Relaxed structures from a DFT study of Na on Zn's site at the threading screw (c-type) dislocation in ZnO (P63mc)

They can include metastable forms and reference structures, such as a clean host or a free molecule. Learned potentials proposed many of the starting structures, and made any amorphous part.

The defect in the dipole's cell (NaO336Zn335, charge +1, net moment 1.2 μB), relaxed in r2SCAN:
672
Lattice="17.7143 -19.567 2.6031 20.9673 19.567 -2.603 0 0 10.4225" pbc="T T T"
O 27.647 12.117 -1.485
O 18.043 12.117 -1.413
O 16.453 14.896 -1.427
O 21.227 12.134 -1.274
O 24.442 12.128 -1.298
O 19.608 14.971 -1.178
Zn 14.76 10.242 -1.073
O 22.831 14.954 -1.112
Zn 16.4 7.483 -0.858
Zn 27.7 10.236 -0.905
Zn 16.378 13.013 -0.883
O 21.203 17.772 -0.855
Zn 26.097 7.428 -0.764
Zn 18.004 10.25 -0.803
Zn 19.615 7.446 -0.67
Zn 24.467 10.245 -0.715
Zn 21.227 10.253 -0.682
Zn 26.085 13.04 -0.705
Zn 19.601 13.066 -0.663
Zn 17.998 4.655 -0.577
Zn 22.856 7.447 -0.637
Zn 22.841 13.048 -0.603
Zn 17.959 15.868 -0.58
Zn 24.499 4.643 -0.517
Zn 21.241 4.658 -0.472
Zn 21.211 15.845 -0.421
Zn 19.636 1.882 -0.227
Zn 22.886 1.876 -0.208
O 5.122 4.648 -0.114
O 32.268 1.886 0.019
Zn 24.456 -0.89 0.143
Zn 1.859 0.901 0.086
Zn 5.103 0.89 0.092
Zn 37.282 0.897 0.123
O 8.302 4.766 0.086
Zn 14.607 -0.887 0.195
Zn 8.305 0.845 0.195
Zn 33.939 0.91 0.229
O 9.768 2.12 0.178
O 34.02 4.649 0.239
O 29.139 -2.133 0.318
Zn 27.651 -0.829 0.323
O 9.992 7.451 0.417
Zn 16.349 -3.662 0.525
Zn 6.721 3.664 0.499
O 11.456 -4.644 0.625
Zn 26.059 -3.669 0.565
O 11.646 4.64 0.607
O 11.598 10.252 0.562
O 30.985 -4.657 0.677
O 30.81 4.637 0.742
Zn 11.539 1.539 0.759
O 13.216 7.46 0.784
Zn 27.609 -6.577 0.943
Zn 13.131 -3.589 0.866
Zn 30.869 -1.457 0.854
Zn 9.826 3.92 0.929
Zn 8.279 6.574 0.855
O 29.245 7.441 0.935
O 14.814 10.268 0.908
Zn 29.175 -3.955 1.029
Zn 32.483 3.575 0.961
O 8.276 -4.617 1.096
O 32.753 -1.938 1.07
O 13.441 1.993 1.09
O 14.836 4.693 1.14
O 16.43 7.467 1.121
O 27.633 10.24 1.073
O 16.406 13.105 1.095
Zn 11.564 -6.5 1.25
O 9.951 -1.72 1.207
O 27.645 4.602 1.209
Zn 11.54 6.523 1.217
O 26.038 7.431 1.213
O 18.022 10.283 1.176
Zn 30.876 -6.528 1.322
O 19.617 7.441 1.309
O 22.83 7.445 1.343
O 21.221 10.274 1.297
O 24.432 10.269 1.264
O 19.613 13.111 1.317
O 26.036 13.089 1.277
Zn 9.95 -9.327 1.392
O 5.092 -4.617 1.402
O 29.328 1.69 1.354
O 17.999 4.61 1.403
Zn 30.921 6.489 1.371
Zn 13.142 9.334 1.38
O 22.823 13.09 1.375
O 17.992 15.94 1.402
Zn 9.969 -3.699 1.516
O 21.221 4.619 1.51
O 24.448 4.616 1.466
Zn 29.303 9.309 1.549
Zn 14.748 12.132 1.534
Zn 8.345 -6.517 1.619
O 6.702 -1.813 1.581
Zn 29.332 3.673 1.626
O 21.21 15.902 1.558
Zn 32.492 -3.783 1.663
O 3.482 -1.808 1.733
O 35.673 -1.749 1.66
O 16.355 1.77 1.67
O 26.063 1.81 1.673
Zn 13.149 3.83 1.66
Zn 27.7 6.504 1.73
Zn 14.759 6.586 1.654
Zn 16.373 9.347 1.698
O 19.597 1.807 1.755
O 22.84 1.811 1.775
Zn 26.063 9.306 1.81
Zn 17.974 12.144 1.822
Zn 27.66 12.079 1.753
Zn 16.33 14.951 1.789
Zn 17.979 6.52 1.903
Zn 19.597 9.327 1.886
Zn 22.831 9.328 1.928
Zn 24.445 12.123 1.932
Zn 6.749 -3.745 2.005
Zn 16.341 3.725 1.999
Zn 21.218 6.528 2.013
Zn 24.457 6.525 1.966
Zn 21.202 12.132 1.956
O 17.928 -0.991 2.091
O 21.205 -0.977 2.086
O 24.469 -0.982 2.131
O 1.86 0.983 2.069
O 5.128 0.983 2.08
O 37.264 1.003 2.106
Zn 26.095 3.745 2.089
Zn 19.564 14.941 2.055
Zn 22.819 14.915 2.118
Zn 3.495 -3.734 2.165
O 14.565 -1.046 2.228
O 8.354 1.008 2.196
Zn 19.591 3.736 2.184
Zn 22.84 3.738 2.207
O 27.699 -1.001 2.306
Zn 8.25 -0.929 2.282
Zn 33.983 -0.923 2.291
Zn 11.053 -0.65 2.265
Zn 14.638 0.961 2.295
O 33.898 1.083 2.264
O 19.58 -14.916 2.432
O 19.578 -3.751 2.37
O 22.834 -3.75 2.394
Zn 5.108 -0.959 2.436
Zn 30.405 0.632 2.448
Zn 27.615 0.946 2.396
Zn 21.187 17.699 2.375
O 16.311 -14.917 2.526
O 16.324 -3.752 2.504
Zn 1.865 -0.949 2.477
Zn 37.291 -0.941 2.465
Zn 17.967 0.949 2.461
Zn 21.214 0.953 2.498
Zn 24.456 0.958 2.497
O 6.75 3.752 2.49
O 17.958 -12.133 2.628
O 21.207 -12.123 2.597
O 19.585 -9.327 2.636
O 17.965 -6.529 2.611
O 21.205 -6.528 2.556
O 26.087 -3.757 2.553
O 24.424 -12.087 2.718
O 22.819 -9.311 2.67
O 24.455 -6.536 2.657
O 11.54 1.112 2.696
O 14.713 -12.118 2.821
O 16.349 -9.34 2.756
O 14.724 -6.571 2.82
Zn 19.571 -1.828 2.804
Zn 22.823 -1.827 2.829
O 30.907 -1.145 2.81
Zn 3.49 1.825 2.797
O 8.349 6.561 2.831
O 26.071 -9.343 2.859
O 27.677 -6.57 2.919
O 13.079 -3.794 2.855
Zn 16.299 -1.807 2.858
Zn 6.712 1.823 2.912
Zn 35.646 1.818 2.893
O 9.951 3.844 2.88
Zn 17.964 -15.883 3.004
Zn 21.2 -15.89 2.987
O 13.1 -9.321 3.024
O 29.287 -3.866 2.972
Zn 26.04 -1.831 2.973
O 32.429 3.783 2.955
O 9.989 9.311 3.016
O 11.468 -12.118 3.14
Zn 17.976 -4.623 3.123
Zn 21.2 -4.625 3.066
Zn 5.096 4.628 3.107
Zn 14.732 -15.9 3.18
Zn 19.591 -13.086 3.178
Zn 22.806 -13.088 3.226
Zn 19.595 -7.445 3.227
O 11.49 -6.509 3.23
Zn 24.424 -4.631 3.156
Zn 9.816 1.916 3.223
O 11.603 6.491 3.2
Zn 16.365 -13.089 3.286
Zn 17.991 -10.278 3.299
Zn 21.201 -10.265 3.261
Zn 22.805 -7.432 3.257
O 30.93 -6.504 3.302
Zn 14.777 -4.674 3.322
Zn 29.169 -1.939 3.317
Zn 24.397 -10.239 3.383
O 9.882 -9.314 3.37
Zn 16.393 -7.462 3.351
Zn 26.006 -7.467 3.443
Zn 13.197 -1.934 3.416
Zn 8.252 4.677 3.392
Zn 34.132 4.671 3.4
O 30.85 6.502 3.355
O 13.208 9.288 3.36
Zn 13.144 -13.077 3.543
Zn 14.769 -10.262 3.489
Zn 27.577 -4.687 3.47
O 9.767 -3.838 3.487
Zn 32.555 1.928 3.517
O 29.246 9.31 3.531
O 14.817 12.106 3.512
Zn 27.642 -10.245 3.64
O 8.248 -6.55 3.599
O 32.504 -3.61 3.636
O 13.143 3.583 3.628
O 29.145 3.8 3.607
O 14.792 6.456 3.628
Zn 9.925 7.442 3.636
Zn 13.167 -7.453 3.651
Zn 29.249 -7.437 3.749
O 27.616 6.538 3.712
O 16.413 9.287 3.675
O 27.627 12.108 3.733
Zn 11.553 -10.267 3.805
Zn 11.546 -4.626 3.823
O 26.022 9.319 3.789
Zn 11.54 10.25 3.796
O 18.021 12.118 3.799
O 16.429 14.932 3.764
Zn 30.835 -4.641 3.929
Zn 11.476 4.639 3.86
Zn 30.908 4.623 3.937
O 18.006 6.465 3.882
O 24.426 6.484 3.947
O 19.62 9.296 3.865
O 22.825 9.31 3.908
O 21.219 12.135 3.937
O 24.432 12.144 3.912
Zn 9.948 -7.458 4.018
O 6.675 -3.65 3.995
O 11.348 -1.373 3.98
O 16.377 3.646 3.977
O 21.219 6.485 3.991
Zn 13.126 7.438 4.032
O 19.601 14.964 4.037
O 3.46 -3.673 4.145
O 26.032 3.659 4.078
Zn 14.752 10.242 4.139
O 22.828 14.961 4.1
O 30.748 1.302 4.176
O 19.598 3.678 4.162
O 22.818 3.68 4.187
Zn 29.308 7.447 4.152
O 8.18 -0.798 4.263
O 34.033 -0.779 4.287
O 14.615 0.841 4.294
Zn 14.693 4.611 4.333
Zn 16.354 7.434 4.348
Zn 27.684 10.229 4.315
Zn 16.36 13.048 4.312
Zn 8.267 -4.766 4.374
Zn 9.556 -2.146 4.357
Zn 32.29 -1.775 4.4
O 5.055 -0.878 4.416
O 37.29 -0.873 4.443
O 27.544 0.823 4.38
O 17.942 0.892 4.438
Zn 12.778 1.73 4.351
Zn 17.979 10.245 4.403
O 21.201 17.771 4.357
O 1.845 -0.887 4.457
O 21.193 0.897 4.478
O 24.41 0.886 4.478
Zn 28.964 2.119 4.506
Zn 27.638 4.745 4.468
Zn 19.587 7.445 4.538
Zn 26.05 7.475 4.453
Zn 21.21 10.255 4.53
Zn 24.445 10.265 4.498
Zn 19.587 13.058 4.548
Zn 26.075 13.055 4.508
Zn 5.094 -4.655 4.628
Zn 17.944 4.642 4.636
Zn 22.829 7.457 4.576
Zn 22.828 13.055 4.61
Zn 17.947 15.853 4.641
Zn 21.202 4.662 4.739
Zn 24.443 4.663 4.693
O 16.35 -1.872 4.847
O 19.595 -1.872 4.786
O 22.849 -1.876 4.812
Zn 35.614 -1.842 4.846
O 3.525 1.875 4.779
Zn 16.248 1.857 4.8
Zn 21.204 15.844 4.788
Zn 6.668 -1.874 4.901
O 6.821 1.86 4.896
O 35.712 1.902 4.879
O 17.957 -15.807 4.984
O 21.211 -15.818 4.967
O 21.22 -4.649 5.047
Zn 3.46 -1.879 4.971
O 26.105 -1.875 4.958
Zn 19.558 1.88 4.976
Zn 22.803 1.887 5.011
Zn 26.01 1.891 4.983
O 24.478 -4.654 5.14
O 17.967 -4.646 5.103
O 5.157 4.642 5.09
O 14.705 -15.802 5.158
O 19.596 -13.036 5.157
O 22.834 -13.034 5.207
O 21.217 -10.238 5.241
O 19.597 -7.442 5.206
O 22.842 -7.435 5.236
O 29.347 -1.925 5.248
O 10.15 1.879 5.152
O 16.346 -13.032 5.265
O 17.985 -10.255 5.277
O 16.381 -7.481 5.329
O 14.789 -4.767 5.302
Zn 17.981 -0.886 5.313
Zn 21.216 -0.894 5.315
Zn 1.893 0.902 5.298
Zn 5.149 0.892 5.309
Zn 37.342 0.898 5.33
Zn 17.95 -17.733 5.41
O 24.449 -10.232 5.36
O 26.078 -7.465 5.42
O 27.706 -4.686 5.441
O 13.324 -2.121 5.393
Zn 24.452 -0.884 5.369
Zn 14.782 -0.842 5.41
Zn 8.493 0.886 5.399
O 8.412 4.648 5.362
O 34.153 4.797 5.379
O 13.109 -12.997 5.518
O 14.732 -10.228 5.468
Zn 27.73 -0.884 5.475
Zn 34.169 0.862 5.465
O 32.72 2.17 5.493
O 13.1 -7.452 5.635
Zn 19.601 -3.675 5.604
Zn 22.832 -3.682 5.623
O 10.008 7.443 5.615
Zn 19.591 -14.941 5.663
O 29.332 -7.465 5.73
Zn 16.368 -3.662 5.716
Zn 6.745 3.66 5.73
Zn 16.365 -14.94 5.765
Zn 21.204 -12.12 5.829
O 11.494 -10.254 5.787
Zn 17.997 -6.479 5.837
Zn 21.211 -6.479 5.79
O 11.446 -4.639 5.822
Zn 26.052 -3.673 5.799
O 11.637 4.641 5.833
O 11.601 10.248 5.776
Zn 17.994 -12.135 5.861
Zn 19.602 -9.3 5.869
Zn 22.809 -9.289 5.908
Zn 24.436 -6.483 5.894
O 30.949 -4.654 5.904
O 30.81 4.643 5.938
Zn 14.783 -12.111 6.04
Zn 24.397 -12.103 5.966
Zn 16.403 -9.331 5.99
O 9.876 -7.457 6.001
Zn 11.552 -1.542 5.97
O 13.206 7.442 6.008
Zn 26.034 -9.319 6.093
Zn 14.813 -6.575 6.07
Zn 27.65 -6.524 6.144
Zn 13.265 -3.92 6.144
Zn 29.247 -3.651 6.146
Zn 9.962 3.585 6.073
Zn 8.335 6.492 6.051
O 29.237 7.469 6.136
O 14.811 10.259 6.118
Zn 30.998 1.626 6.165
Zn 13.165 -9.323 6.253
O 9.651 -1.99 6.302
Zn 32.649 3.972 6.256
O 14.815 4.613 6.306
O 16.413 7.442 6.325
O 27.646 10.283 6.294
O 16.427 13.069 6.293
Zn 11.562 -12.127 6.382
Zn 11.552 -6.522 6.433
O 8.253 -4.69 6.351
O 32.532 -1.789 6.382
O 13.138 1.716 6.423
O 27.624 4.685 6.448
O 26.026 7.469 6.432
O 18.023 10.261 6.381
Zn 30.856 -6.507 6.544
O 29.085 1.978 6.454
Zn 11.527 6.497 6.455
O 19.619 7.438 6.518
O 21.225 10.273 6.509
O 24.432 10.284 6.477
O 19.621 13.103 6.529
O 26.051 13.106 6.488
Zn 9.952 -9.329 6.599
O 5.088 -4.603 6.609
O 17.999 4.617 6.62
Zn 30.91 6.528 6.562
O 22.832 7.446 6.556
Zn 13.144 9.319 6.589
O 22.832 13.095 6.588
O 18.011 15.938 6.629
Zn 13.122 3.696 6.726
O 21.228 4.619 6.72
O 24.453 4.614 6.674
Zn 14.753 12.126 6.731
Zn 32.456 -3.69 6.769
O 35.68 -1.78 6.834
O 16.388 1.813 6.798
Zn 14.747 6.513 6.826
Zn 29.309 9.336 6.764
O 21.23 15.901 6.768
Zn 8.332 -6.582 6.868
Zn 9.939 -3.829 6.872
O 6.731 -1.766 6.875
Na 30.586 -0.937 6.873
Zn 16.367 9.325 6.898
O 3.487 -1.799 6.953
O 19.608 1.813 6.959
O 22.856 1.809 6.993
O 26.109 1.779 6.958
Zn 29.301 3.847 7.006
Zn 27.687 6.58 6.979
Zn 26.071 9.347 7.029
Zn 17.99 12.116 7.03
Zn 16.383 14.89 7.016
Zn 17.976 6.527 7.112
Zn 19.603 9.321 7.097
Zn 22.838 9.33 7.14
Zn 24.462 12.139 7.144
Zn 6.746 -3.721 7.207
Zn 16.341 3.746 7.22
Zn 21.22 6.528 7.225
Zn 24.459 6.526 7.18
Zn 21.214 12.131 7.168
O 17.963 -0.98 7.302
O 21.231 -0.974 7.299
O 1.885 0.985 7.281
O 5.162 0.995 7.293
O 37.305 0.996 7.315
Zn 26.1 3.735 7.299
Zn 19.589 14.933 7.263
Zn 22.842 14.921 7.329
O 17.981 -17.68 7.392
Zn 3.492 -3.728 7.383
O 14.735 -1.008 7.412
O 24.505 -0.982 7.353
Zn 33.993 -0.96 7.437
O 8.527 1.048 7.433
Zn 19.596 3.74 7.39
Zn 22.847 3.738 7.425
Zn 8.446 -0.957 7.501
O 27.871 -1.016 7.521
Zn 12.036 0.645 7.476
Zn 14.84 0.929 7.498
O 34.087 1.004 7.45
O 19.607 -14.914 7.644
O 22.852 -3.751 7.604
O 19.599 -3.745 7.585
Zn 27.808 0.984 7.635
Zn 21.226 17.699 7.584
O 16.352 -14.903 7.745
O 16.342 -3.75 7.707
Zn 1.861 -0.947 7.69
Zn 5.117 -0.945 7.662
Zn 37.276 -0.948 7.668
Zn 17.981 0.962 7.659
Zn 21.224 0.956 7.71
Zn 24.479 0.959 7.725
O 6.767 3.753 7.709
O 17.982 -12.125 7.84
O 21.23 -12.126 7.809
O 19.601 -9.326 7.848
O 17.98 -6.527 7.818
O 21.22 -6.53 7.769
O 26.106 -3.738 7.779
O 24.469 -12.127 7.941
O 22.841 -9.323 7.885
O 24.467 -6.528 7.873
O 11.549 -1.115 7.91
O 14.763 -12.063 8.019
O 16.372 -9.32 7.968
O 14.746 -6.559 8.048
Zn 19.6 -1.822 8.021
Zn 22.853 -1.828 8.04
Zn 3.517 1.831 8.005
O 8.364 6.567 8.026
O 26.082 -9.341 8.069
O 27.701 -6.559 8.12
O 13.141 -3.844 8.097
Zn 16.378 -1.821 8.13
Zn 26.128 -1.794 8.134
O 30.876 1.026 8.06
Zn 6.792 1.807 8.062
O 10.014 3.791 8.062
Zn 17.992 -15.882 8.219
Zn 21.226 -15.888 8.197
O 13.107 -9.307 8.234
O 29.342 -3.733 8.151
Zn 35.719 1.815 8.163
O 32.492 3.792 8.193
O 9.986 9.312 8.227
Zn 17.998 -4.624 8.324
Zn 21.219 -4.626 8.278
Zn 5.113 4.62 8.328
Zn 14.764 -15.888 8.375
Zn 19.61 -13.085 8.391
Zn 22.827 -13.095 8.442
O 11.486 -12.1 8.367
Zn 19.608 -7.445 8.438
O 11.489 -6.49 8.416
Zn 24.447 -4.62 8.377
Zn 13.273 -1.917 8.44
O 11.602 6.504 8.436
Zn 16.385 -13.076 8.493
Zn 18.006 -10.273 8.514
Zn 21.215 -10.268 8.474
Zn 22.823 -7.439 8.467
O 30.923 -6.498 8.527
Zn 32.599 1.83 8.503
Zn 8.315 4.669 8.528
O 30.852 6.472 8.543
Zn 24.423 -10.266 8.589
O 9.885 -9.286 8.581
Zn 16.416 -7.454 8.579
Zn 26.028 -7.459 8.642
Zn 14.84 -4.676 8.609
Zn 27.647 -4.661 8.606
Zn 9.893 1.931 8.624
O 13.211 9.305 8.569
Zn 14.789 -10.221 8.707
O 13.325 3.833 8.697
Zn 34.186 4.654 8.693
O 29.253 9.288 8.743
O 14.834 12.102 8.713
Zn 13.209 -12.972 8.777
Zn 27.646 -10.26 8.849
O 8.299 -6.456 8.843
O 32.584 -3.721 8.768
O 9.946 -3.585 8.84
Zn 29.159 -1.906 8.794
O 14.845 6.545 8.807
Zn 13.168 -7.437 8.852
Zn 9.924 7.444 8.857
O 16.435 9.319 8.878
Zn 11.555 -10.238 9.019
Zn 29.251 -7.444 8.969
O 29.312 3.562 8.964
Zn 11.546 4.622 9.031
O 27.666 6.447 8.953
O 26.047 9.289 9.006
Zn 11.538 10.247 9.005
Zn 11.614 -4.638 9.075
Zn 30.864 -4.621 9.102
O 18.028 6.476 9.094
O 19.636 9.295 9.077
O 22.839 9.302 9.119
O 6.712 -3.644 9.185
O 11.743 1.366 9.193
O 16.418 3.649 9.21
Zn 30.981 4.612 9.19
O 21.24 6.481 9.203
O 24.45 6.469 9.157
Zn 13.144 7.451 9.224
Zn 9.966 -7.434 9.251
O 30.916 -1.034 9.273
O 26.08 3.646 9.274
O 3.488 -3.671 9.361
O 19.636 3.676 9.37
O 22.857 3.676 9.402
Zn 29.329 7.425 9.38
Zn 8.393 -4.609 9.545
Zn 32.665 -1.935 9.489
O 8.467 -0.838 9.501
O 34.187 -0.757 9.46
O 14.915 0.796 9.478
Zn 6.734 -7.427 9.563
Zn 10.296 -1.732 9.561
O 5.142 -0.888 9.64
O 37.338 -0.869 9.649
O 27.847 0.84 9.63
O 18.041 0.881 9.638
Zn 13.535 2.142 9.57
Zn 14.823 4.762 9.586
O 1.885 -0.89 9.67
O 21.26 0.895 9.689
O 24.517 0.892 9.702
Zn 29.738 1.67 9.674
Zn 27.767 4.597 9.657
Zn 5.139 -4.635 9.841
Zn 6.833 -1.854 10.006
O 19.577 -1.87 10.003
O 22.846 -1.874 10.022
O 3.488 1.875 9.987
O 16.279 -1.86 10.114
O 26.111 -1.872 10.128
Zn 35.688 -1.839 10.096
O 6.738 1.875 10.051
Zn 16.424 1.874 10.119
Zn 26.204 1.858 10.099
O 17.971 -15.809 10.2
O 21.224 -15.812 10.177
Zn 3.519 -1.871 10.172
O 35.607 1.872 10.15
O 17.94 -4.64 10.308
O 21.208 -4.646 10.258
O 14.719 -15.815 10.364
O 19.593 -13.03 10.37
O 22.833 -13.041 10.42
O 19.58 -7.436 10.418
O 22.829 -7.435 10.445
O 24.468 -4.65 10.358
O 12.954 -1.882 10.369
O 16.346 -13.027 10.474
O 17.968 -10.239 10.493
O 21.209 -10.237 10.452
Zn 17.948 -0.89 10.53
Zn 21.209 -0.898 10.525
Zn 17.978 -17.735 10.627
O 24.438 -10.243 10.565
O 26.05 -7.492 10.62
O 16.339 -7.439 10.555
O 27.649 -4.768 10.586
O 14.683 -4.65 10.578
O 14.725 -10.227 10.685
O 13.123 -13.021 10.753
O 13.084 -7.447 10.833
Zn 19.585 -3.677 10.812
Zn 22.823 -3.679 10.836
Zn 19.603 -14.936 10.874
Zn 16.378 -14.935 10.965
Zn 21.207 -12.119 11.04
O 11.492 -10.258 10.997
O 29.325 -7.46 10.952
Zn 21.201 -6.478 10.999
Zn 17.992 -12.123 11.071
Zn 19.595 -9.296 11.08
Zn 22.806 -9.291 11.113
Zn 17.982 -6.471 11.055
Zn 24.426 -6.484 11.098
Zn 24.406 -12.117 11.163
Zn 16.386 -9.3 11.203
O 9.886 -7.451 11.227
Zn 14.791 -12.105 11.268
Zn 26.019 -9.338 11.302
Zn 14.756 -6.495 11.267
Zn 13.159 -9.31 11.466
Zn 11.558 -12.135 11.583
O 17.936 -17.687 12.61
